* TiNiCuAl (#216): MS2 density of states within about 0.2 eV of the Fermi level 0.494 states/eV per atom, mean Fermi velocity 3.368 10⁵ m/s
* Y2Ni2Ga (#71), (001) in-plane biaxial strain of +1.5%: r²SCAN density of states within about 0.2 eV of the Fermi level 0.622 states/eV per atom, energy relative to the unstrained cell 3.824 meV/atom, mean in-plane stress, positive in tension 2.210 GPa
* La3AlO (#221): LAK density of states within about 0.2 eV of the Fermi level 0.585 states/eV per atom
* Ti4Cr (#87): HSE density of states within about 0.2 eV of the Fermi level 0.724 states/eV per atom
* Rh3Ru (Pm-3m), on the lattice of Rh3Co: LDA density of states within about 0.2 eV of the Fermi level 1.151 states/eV per atom, mean Fermi velocity 5.356 10⁵ m/s
* BaCuSi (#187): r2SCAN+D3(BJ) density of states within about 0.2 eV of the Fermi level 0.713 states/eV per atom, mean Fermi velocity 3.972 10⁵ m/s, Drude plasma energy (mean over directions) 4.334 eV, Drude plasma energy (in the basal plane) 5.220 eV, Drude plasma energy (along c) 1.362 eV, resistivity times mean free path, ρλ (mean over directions) 16.62 10⁻¹⁶ Ω m²
* Ti4IrPd (P4/mmm): HSE density of states within about 0.2 eV of the Fermi level 0.381 states/eV per atom
* TiRhCuAl (F-43m): AM05 density of states within about 0.2 eV of the Fermi level 0.818 states/eV per atom, mean Fermi velocity 2.768 10⁵ m/s
* SrYPtGa (#38), at the lattice parameters of CaYPtGa: GGA-PBEsol density of states within about 0.2 eV of the Fermi level 0.857 states/eV per atom, mean Fermi velocity 2.848 10⁵ m/s, Drude plasma energy (mean over directions) 3.304 eV, resistivity times mean free path, ρλ (mean over directions) 17.13 10⁻¹⁶ Ω m²
* InGaPBi (#17): LDA density of states within about 0.2 eV of the Fermi level 0.061 states/eV per atom
* LaPd2Al3 (#191): LDA density of states within about 0.2 eV of the Fermi level 0.469 states/eV per atom
* Ba2SrRuSe6 (#148): GGA-PBEsol density of states within about 0.2 eV of the Fermi level 0.849 states/eV per atom, spin polarisation near the Fermi level 13.03 %, elastic constant C11 70.64 GPa, elastic constant C12 53.70 GPa, elastic constant C13 25.73 GPa, elastic constant C33 49.68 GPa